cubic Y2O3 in Ia-3, Al on Y's site next to Hf on Y's site, in its lowest form at each charge
functional: HSE06
remark: not checked against measurements
lowest principal value of the elastic dipole tensor for q = +1, E_F = E_VBM (positive = expansive): -24.7 eV
P_2 (principal elastic dipole components ordered P_1 ≤ P_2 ≤ P_3, positive = expansive), q = +1, E_F = E_VBM: -12.1 eV
largest principal value of the elastic dipole tensor in charge state +1 with the Fermi level at the VBM (positive for lattice expansion): -7.9 eV

unsupported 6-cation-layer slab model of the rutile (P42/mnm) TiO2 (110) surface, p(2×1), clean surfaces, 2 substitutional Ga at Ti sites with 1 O vacancy per 38 Å² cell, dopants in the middle of the film
functional: LDA on r2SCAN+rVV10 geometries
remark: not checked against measurements
solution energy (taking up β-Ga2O3 and giving off rutile TiO2): 0.832 eV per Ga
size of the change in the vacuum-level discontinuity caused by doping: 0.36 eV

elemental silicon (Si) in Fd-3m, cubic, Ag_i at the core of the undissociated 60° dislocation, Burgers vector 1/2⟨110⟩, line along ⟨110⟩, glide plane (111), core structure: glide set, with a 5/7 ring and its core atoms paired along the line, one defect per 15.4 Å of line
functional: HSE06 on r2SCAN geometries
remark: the same calculation in r2SCAN missed its lab check
defect–dislocation binding energy at E_F = E_V + 0.23 eV, positive for attraction: 1.43 eV
defect–dislocation binding energy at E_F = E_V + 0.73 eV, positive for attraction: 1.43 eV

4H-SiC in P63mc, Si on C's site next to interstitial F, 4H polytype, charge 0, spin 1/2, on the hexagonal site of C, about Cs symmetry, nucleus: Si with 4 C at 1.88 to 1.89 Å, 4.84 Å from the atom with the most spin
functional: PBEsol on HSE06 geometries
remark: this charge is never the stable one; the isotropic part lacks core polarization
isotropic ²⁹Si hyperfine parameter A_iso: -14.9 MHz
axial component b of the ²⁹Si hyperfine tensor (A∥ = a + 2b): -2.84 MHz

adsorbed SiH4 on the Ni-terminated δ-phase Ni2Si(100) slab (lattice parameters b < a < c) with a preadsorbed CO coverage of 5.7 nm⁻², 1.05 nm² surface supercell
functional: optB88-vdW//rev-vdW-DF2
remark: the same calculation in rev-vdW-DF2 missed its lab check on clean surfaces; the layer rearranges into a higher form than its reference, and a lower one may exist; it may split as it lands
adsorption energy, with more negative values meaning stronger binding: -1.25 eV
adsorption energy relative to that on the clean surface (positive = destabilized): 0.30 eV

the aqueous cleavage of the Si-N bond of Si(NH2)3-NH2 (a cluster model of silicon nitride) by water, no further explicit waters, etchant at 1 mol/L, associative path
functional: r2SCAN-D4/SMD//B3LYP-D4
remark: this method missed its lab check; ωB97M-V's Si-N barriers are far below those from measured etch rates
Gibbs free energy barrier at 25 °C (largest rise from the reactants or any preceding minimum): 93.2 kJ/mol
log10 of the Eyring rate constant per bond (s⁻¹) in pure water at 25 °C: -3.5

β-gallia in C2/m, monoclinic, palladium on the gallium site, charge 0, spin 1/2, on the Ga site with 6 O at a mean 2.00 Å, about C1 symmetry, nucleus: O with 3 Ga at 1.88 to 2.13 Å and 1 Pd at 2.00 Å, 2.0 Å from the atom with the most spin
functional: DD-PBE0 on HSE06 geometries
¹⁷O isotropic hyperfine coupling constant: -11.2 MHz
electron–nuclear dipolar coupling constant T for ¹⁷O (A∥ = A_iso + 2T): -2.55 MHz
atomic spin population (Voronoi partitioning): 0.009 electrons

amorphous Ga-Zn oxide (Ga:Zn = 2:1), O atom (bonded to 2 Ga and 1 Zn; 3.27 Å from the defect) at an O vacancy (charge 0; the missing O was bonded to 2 Ga and 1 Zn; nearest metals Ga at 1.5 Å, Ga at 1.6 Å, Zn at 2.4 Å, Zn at 3.1 Å and Ga at 3.2 Å)
functional: r2SCAN
remark: not checked against measurements; a learned potential made the glass; with the core hole its sign may differ
O 1s binding energy shift in the initial-state approximation, relative to the O mean in the pristine film: -0.09 eV
initial-state oxygen 1s core-electron binding energy minus that of the same atom without the defect: -0.04 eV

gallium(III) arsenide (GaAs), missing gallium atom complexed with silicon on the gallium site, lowest-energy configuration for each charge state
functional: HSE06
lowest principal value of the elastic dipole tensor for q = -2, E_F = E_VBM (positive = expansive): -9.3 eV
P_2 (principal elastic dipole components ordered P_1 ≤ P_2 ≤ P_3, positive = expansive), q = -2, E_F = E_VBM: -8.9 eV
largest principal value of the elastic dipole tensor in charge state -2 with the Fermi level at the VBM (positive for lattice expansion): -7.7 eV

BN in F-43m, Mn on B's site, charge +1, spin 1/2, about D2d symmetry, nucleus: B with 4 N at 1.56 to 1.57 Å, 3.62 Å from the atom with the most spin, mean of 2 alike
functional: DD-PBE0 on HSE06 geometries
¹¹B Fermi contact term A_iso: 0.35 MHz
axial part b of the boron-11 hyperfine tensor (where A∥ = a + 2b): 0.63 MHz
¹¹B nuclear quadrupole coupling eQV_zz/h: -0.12 MHz
atomic spin population (Voronoi partitioning): 0.000 electrons

amorphous In-Ga-Zn-O (In:Ga:Zn = 10:1:1), O atom (bonded to 2 In and 1 Zn; 2.71 Å from the defect) at an O vacancy holding one H (charge -1; as H on metal; the missing O was bonded to 3 In and 1 Zn; nearest metals In at 2.1 Å, In at 2.1 Å, Zn at 2.2 Å, In at 2.6 Å and Zn at 3.7 Å)
functional: LAK on r2SCAN geometries
remark: such values missed their lab check; a learned potential made the glass; it may ionize in a larger cell; metals trap two of the electrons, and in HSE06 such forms are almost never as stable as charge +1
¹⁷O C_Q: 3.93 MHz

dissociation of adsorbed AlH(CH3)2 into adsorbed Al(CH3)2 and H on Al/Sc-terminated Al3Sc(111) at a preadsorbed Sc coverage of 10.3 nm⁻², 1.16 nm² surface supercell
functional: rev-vdW-DF2
remark: this method missed its lab check on clean surfaces' barriers; the program warned about an electronic state
reverse activation energy relative to the separately adsorbed products: 0.65 eV

freestanding anatase-phase (I41/amd) TiO2 nanosheet with (101) faces and 6 cation layers, 2×1 cell with bare faces: 2 Al substituted for Ti, 1 V_O, 39 Å² cell, dopant layer = 2nd cation layer from the surface
functional: r2SCAN+rVV10
remark: this method missed its lab check
energy change on moving Al from the slab center to the given site (negative if downhill): -0.064 eV per Al

bare C54-TiSi2(001), surface Ti atom (bonded to 8 Si, and to Cl and Mo of the adsorbate; 0.1 Å above the adsorbate-free surface's top heavy atom) beside reacted MoOCl4 (split into Cl2Mo (on Si and Ti), O (on Si and Ti) and 2 × Cl (on Ti)), coverage 0.64 per nm²
functional: r2SCAN ΔSCF on r2SCAN+rVV10 geometries
remark: its lab check passed, but had no case like this; the thin slab distorts; the surface is metastable, as it has a lower form; other products may be lower
E_B(Ti 2p3/2) − E_B(substrate Ti 2p3/2): 0.70 eV
Ti 2p3/2 XPS shift due to initial-state effects, measured from the substrate's own peak: 0.99 eV
Ti 2p3/2 final-state shift vs. the substrate line: -0.29 eV

clean amorphous InGaZnO4 surface, one impact of a neutral 5 eV H atom, incidence along the surface normal, lateral distance 0.86 Å to the O atom 2.0 Å below the top and 1.02 Å to the Zn atom 2.0 Å below the top, slab temperature 0 K, at peak projectile force
functional: r2SCAN
remark: not checked against measurements; one trajectory, not a mean; a learned potential made the glass
potential energy referenced to the undisturbed surface and a distant projectile: 4.36 eV

α-aluminium oxide in R-3c, rhombohedral, interstitial oxygen complexed with gallium on the aluminum site, lowest-energy configuration for each charge state
functional: DD-r2SCAN
remark: not checked against measurements
lowest principal value of the elastic dipole tensor for q = -2, E_F = E_VBM (positive = expansive): 6.1 eV
P_2 (principal elastic dipole components ordered P_1 ≤ P_2 ≤ P_3, positive = expansive), q = -2, E_F = E_VBM: 31.5 eV
largest principal value of the elastic dipole tensor in charge state -2 with the Fermi level at the VBM (positive for lattice expansion): 33.8 eV

tetragonal PbZr0.5Ti0.5O3(001) thin film (space group P4mm) with aluminum (001) top and bottom electrodes shorted together, 16 cation planes thick, ending in (Zr,Ti)O2 below and PbO above, ordered alloy, fcc Al strained to fit the film, abrupt single-domain model
functional: RPBE on r2SCAN+rVV10 geometries
remark: not checked against measurements; an electrode reconstructed
excess energy of the P↑ state over the P↓ state: -1.20 J/m^2

copper dialuminide (CuAl2) in I4/mcm, tetragonal, Cl-O complex (off-center substitutional Cl at the Al site, interstitial O), θ-type cell of 96 sites, r = 2.93 Å, 2 common host neighbours, 3 Al + 2 Cu around Cl, 4 Al around O
functional: PBEsol on rescaled r2SCAN geometries
remark: not checked against measurements; the lone Cl has another site of nearly the same energy; may include binding to the vacancy beside Cl
pair binding energy (positive when binding is favorable): 0.388 eV

amorphous In-Zn mixed oxide with a molar In-to-Zn ratio of 1:5, O atom (bonded to 1 In and 3 Zn; 2.97 Å from the defect) at two interstitial H from a split H2 (charge 0; as one H on metal and a hydroxyl; the metals nearest to either H are Zn at 1.7 Å, Zn at 1.7 Å, Zn at 2.3 Å, Zn at 2.4 Å and Zn at 2.6 Å)
functional: HSE06 on r2SCAN geometries
remark: such values missed their lab check; a learned potential made the glass
¹⁷O C_Q: -2.47 MHz

aqueous [Cu(C3H4N2)2(OH)(H2O)2]⁺, square pyramidal, doublet, ligand bound by 2 ring N, protonated at ring N ×2; ligand, in any protonation state: pyrazole
functional: B3LYP-D4/C-PCM with 12 explicit outer waters
average Cu–N(ring) bond length: 2.018 angstrom
Cu–O(H) bond length (avg.): 1.934 angstrom
mean bond length ⟨Cu–O_w⟩: 2.224 angstrom
number of hydrogen bonds donated to outer-sphere water molecules: 7
number of hydrogen bonds donated to the solute by outer-shell water molecules: 3

amorphous In-Ga-Zn-O (In:Ga:Zn = 3:1:1), O atom (bonded to 2 In, 1 Ga and 1 Zn; 2.64 Å from the defect) at an O vacancy with one H 2.9 Å away (charge -1; as H on metal; the missing O was bonded to 2 In, 1 Ga and 1 Zn; the metals nearest to the vacant site are In at 1.4 Å, Ga at 1.7 Å, In at 2.5 Å, Zn at 2.5 Å and In at 3.6 Å)
functional: r2SCAN
remark: not checked against measurements; a learned potential made the glass; metals trap two of the electrons, and in HSE06 such forms are almost never as stable as charge +1; without the cell's charged background, about 0.2 eV higher per unit of positive charge; with the core hole its sign may differ
O 1s binding energy shift in the initial-state approximation, relative to the O mean in the pristine film: 0.18 eV
initial-state oxygen 1s core-electron binding energy minus that of the same atom without the defect: 0.41 eV

aqueous InCl2(H2O)-NHIn(OH)2(H2O) + H3PO4 reaction (In–N cleavage, InN cluster model), extra explicit waters: 3, etchant: 1 M, path: new group binds to the metal first
functional: ωB97M-V/C-PCM//B3LYP-D4
remark: this method missed its lab check; the metal has fewer neighbors than in many solids, so may react far more easily than its film; the metal may hold too few waters; ωB97M-V's barriers on metals are below measured ones; forms with a further bridge, which can be much lower, were left out
Gibbs free energy barrier at 25 °C (largest rise from the reactants or any preceding minimum): 67.2 kJ/mol
lg(k/s⁻¹) per bond from Eyring theory at 25 °C and c(etchant) = 1 mol/L: 1.0

(2×2)-O_hcp/Ru(0001) at θ_O = 0.25, N atom (bonded to 2 C and Hf; N-C 1.45 to 1.46 Å, N-Hf 2.06 Å) of intact adsorbed Hf(NEt2)4, adsorption density 0.57 nm⁻²
functional: PBEsol ΔSCF on r2SCAN+rVV10 geometries
remark: its lab check passed, but had no case like this; a charge-transfer final state, so the main line may lie higher
N 1s core-level binding energy (CLBE, Fermi-level reference, aligned to one measured peak): 397.29 eV

amorphous Ga-Zn mixed oxide with a molar Ga-to-Zn ratio of 5:1, O atom (bonded to 3 Ga and 1 Zn; 3.75 Å from the defect) at an O vacancy (charge 0; the missing O was bonded to 3 Ga; nearest metals Ga at 1.5 Å, Ga at 1.5 Å, Ga at 2.4 Å, Ga at 2.9 Å and Ga at 3.3 Å)
functional: r2SCAN
remark: such values missed their lab check; a learned potential made the glass
¹⁷O C_Q: 2.97 MHz
asymmetry parameter of the nuclear quadrupole interaction: 0.27